formula  symmetry  measured  functional  remark  result
Fe15ScO24  No. 148  -  r2SCAN+U  -  maximum magnetic moment on an individual atom 3.99 Bohr magnetons; saturation magnetization 0.14 T; magnetic energy difference ΔE = E_other − E_FM (lowest-energy other order) -117 meV per magnetic atom
Mn2Co4Ga  No. 166  -  r²SCAN  the magnetic order is undecided  maximum magnetic moment on an individual atom 3.31 Bohr magnetons; saturation magnetization 1.65 T; magnitude of the spin polarisation P at the Fermi energy 9 %; magnetic energy difference ΔE = E_other − E_FM (lowest-energy other order) 1 meV per magnetic atom
LaV3O6  P42  -  r2SCAN+U  the magnetic order is undecided  maximum magnetic moment on an individual atom 1.59 Bohr magnetons; saturation magnetization 0.00 T; magnetic energy difference ΔE = E_other − E_FM (lowest-energy other order) 0.0 meV per magnetic atom
Fe2Co  P-3m1  Fe2Co (phase not stated): saturation magnetisation 2.43 T (298 K, saturation induction, approximate composition)  r²SCAN  -  maximum magnetic moment on an individual atom 2.95 Bohr magnetons; saturation magnetization 2.45 T; magnitude of the spin polarisation P at the Fermi energy 32 %; magnetic energy difference ΔE = E_other − E_FM (lowest-energy other order) 267 meV per magnetic atom
NdFeTe3  No. 63  -  r2SCAN+rVV10  4f moments left out  maximum magnetic moment on an individual atom 3.37 Bohr magnetons; saturation magnetization 0.00 T; magnitude of the spin polarisation P at the Fermi energy 0.00 %; magnetic energy difference ΔE = E_other − E_FM (lowest-energy other order) -235 meV per magnetic atom
Ca3LaNi2Co2N4  No. 35  -  r²SCAN  -  maximum magnetic moment on an individual atom 1.41 Bohr magnetons; saturation magnetization 0.07 T; magnitude of the spin polarisation P at the Fermi energy 76 %; magnetic energy difference ΔE = E_other − E_FM (lowest-energy other order) -217 meV per magnetic atom
Ru3Se5F2  No. 51  -  r2SCAN+rVV10  the magnetic order is undecided  maximum magnetic moment on an individual atom 0.38 Bohr magnetons; saturation magnetization 0.11 T; magnitude of the spin polarisation P at the Fermi energy 27 %; magnetic energy difference ΔE = E_other − E_FM (lowest-energy other order) 0.0 meV per magnetic atom
CoNiIr3In2  No. 2  -  r²SCAN  the magnetic order is undecided  maximum magnetic moment on an individual atom 2.14 Bohr magnetons; saturation magnetization 0.00 T; magnitude of the spin polarisation P at the Fermi energy 0.00 %; magnetic energy difference ΔE = E_other − E_FM (lowest-energy other order) -1 meV per magnetic atom
CuPd2F6  Pbca  -  r²SCAN  -  maximum magnetic moment on an individual atom 1.36 Bohr magnetons; saturation magnetization 0.00 T; magnetic energy difference ΔE = E_other − E_FM (lowest-energy other order) -64 meV per magnetic atom
Au2(O2)F6  No. 20  -  r2SCAN+rVV10  the magnetic order is undecided  maximum magnetic moment on an individual atom 0.59 Bohr magnetons; saturation magnetization 0.05 T; magnetic energy difference ΔE = E_other − E_FM (lowest-energy other order) -1 meV per magnetic atom
LaCo2AlO5  No. 9  -  r2SCAN+U  -  maximum magnetic moment on an individual atom 2.59 Bohr magnetons; saturation magnetization 0.00 T; magnetic energy difference ΔE = E_other − E_FM (lowest-energy other order) -25.3 meV per magnetic atom
Cu4O  No. 10  -  r²SCAN  -  maximum magnetic moment on an individual atom 0.58 Bohr magnetons; saturation magnetization 0.00 T; magnitude of the spin polarisation P at the Fermi energy 0.00 %; magnetic energy difference ΔE = E_other − E_FM (lowest-energy other order) -36.3 meV per magnetic atom